Simulation summary

| compound | space group | case | functional | mean electron effective mass [m_e] | lab value |
|---|---|---|---|---|---|
| silica (SiO₂) | I4/mmm | under 3 GPa | PBEsol | 0.61 | SiO2 (amorphous): electron mass = 0.5 m_e (film, tunnelling effective mass, thermally grown thin oxide, Fowler-Nordheim tunnelling) |
| sodium bismuth oxide NaBiO₂ | C2/c | uniaxial strain ε = -1.5% along [001] | PBE | 0.42 | - |